Calculated properties

r2SCAN predicts that the RbIn<sub>3</sub>O<sub>5</sub>(001) surface in Pnma has an adsorption energy of H<sub>2</sub>O at a cation site of -0.91 eV.
r2SCAN+rVV10 predicts that ternary skutterudite Rh<sub>2</sub>Ge<sub>3</sub>Se<sub>3</sub> in R-3 has a volume of 19.6 A^3/atom.
r2SCAN+rVV10 predicts that AgAlGeSe4 in I-4 has an E<sub>f</sub> of -0.50 eV/atom.
r2SCAN gives the UFeIr<sub>2</sub>(110) surface in P4/mmm a work function φ of 4.04 eV.
r2SCAN predicts that the (123) surface of NaSr5Tl6 in Immm has a γ<sub>surf</sub> of 0.55 J/m2.
band alignment in G0W0 (on r2SCAN's bands) gives the La<sub>6</sub>WO<sub>12</sub>(0001) surface in R-3 a G0W0 ionization potential of 6.77 eV, a G0W0 electron affinity of 1.76 eV, an E<sub>CBM</sub> − E(H⁺/H₂) at pH 7 (G0W0, vacuum energy scale) of 2.26 eV, an O₂/H₂O redox energy at pH 7 relative to the G0W0 quasiparticle VBM of 1.52 eV and a limiting overpotential available for splitting neutral water at the most stable facet from one-shot GW of 1.52 eV.
r2SCAN gives CuPt5Se8 in F-43m a calculated band gap of 0.00 eV.
the filling of voids (a learned potential's choice of filling) predicts that Ba3FeSbO7 in Cmcm (element: Li) has a lithium uptake in atoms per formula unit of 1.
HSE06 predicts that chalcopyrite CuBS<sub>2</sub> has a lowest E<sub>f</sub> (antisite pair) of 2.89 eV.
r2SCAN gives NbH in Cccm a B<sub>0</sub> of 189 GPa.
r2SCAN predicts that the Hf<sub>3</sub>ZrN<sub>2</sub>(110) surface in Pm has a γ<sub>surf</sub> of 2.37 J/m2.
r2SCANh predicts that Mg<sub>4</sub>ZrTi<sub>5</sub>O<sub>16</sub> in P1 (no spin) has a volume of 11.2 A^3/atom.
r2SCAN+rVV10 gives SrIrIn<sub>2</sub> in Cmcm a modulus of rigidity of 29 GPa and a modulus of elasticity of 75 GPa.
r2SCAN predicts that ScTiO in P4/nmm has a crystal elongation from the Wulff construction of 1, a flatness of the Wulff polyhedron of 1.17, a dominant facet family's share of the equilibrium crystal shape (ECS) area of 45.7 %, a weighted surface energy of the Wulff shape of 1.38 J/m2 and an energy of formation of a 5 nm nanocrystal of -1.956 eV/atom.
r2SCAN predicts that Cu6Cd3SnGe2S12 in I-42m has a net magnetization of 0.00 μB per atom.
r2SCAN gives neutral V<sub>C</sub> in TiTa<sub>2</sub>C<sub>3</sub> in Immm a change in net spin moment caused by a single vacancy of 0.00 μ_B.
HSE06 gives Ba2CoO4 in P21/c a calculated band gap of 3.08 eV.
r2SCAN predicts that the TiNi<sub>2</sub>B<sub>4</sub>(001) surface in Immm (remark: on (001), O next to Ni, H to B) has a DFT-r2SCAN reaction barrier for H<sub>2</sub>O dissociation from the adsorbed molecular precursor of 1.21 eV, a r2SCAN H<sub>2</sub>O(g) dissociative chemisorption barrier of 0.67 eV and a r2SCAN saddle-point energy for H<sub>2</sub>O dissociation of 0.668 eV.
r2SCAN predicts that Mg<sub>8</sub>V<sub>5</sub>O<sub>16</sub> in P-1 has a modulus of rigidity of 102 GPa and a modulus of elasticity of 249 GPa.
r2SCAN+rVV10 gives TcCd<sub>11</sub>As<sub>24</sub> in C222 a volume of 24.6 A^3/atom.
r2SCAN gives CdIn<sub>2</sub>S<sub>4</sub> (cadmium indium sulfide) in Fd-3m a theoretical density of 4.81 g/cm^3, an energy relative to competing phases of -36 meV atom⁻¹ and a cohesive energy E<sub>c</sub> of 3.33 eV/atom. In experiments on CdIn2S4 (Fd-3m), the density is 5 g/cm³.
r2SCAN+rVV10 gives GdAg<sub>3</sub>Br<sub>6</sub> in C2 an E<sub>f</sub> of -1.09 eV/atom.
r2SCAN+rVV10 predicts that V4O5F7 in P1 (remark: the magnetic order is undecided) has a maximum on-site magnetic moment of 0.73 μ_B, a magnetic polarization J of 0.19 T and an energy by which FM order is favored over the best competing order of 0.0 meV per magnetic atom.
HSE06, as a correction to r2SCAN predicts that the orthorhombic La<sub>2</sub>TiO<sub>5</sub>(210) surface has an electron affinity χ calculated with HSE06 of 1.48 eV and an IP (HSE06, most stable facet) of 6.68 eV.